Computed values

## ZnCd3Se4 in Cm
PBEsol results
mean Cd–neighbor distance (4 nearest neighbors): 2.627 angstrom
mean Zn–neighbor distance (4 nearest neighbors): 2.483 angstrom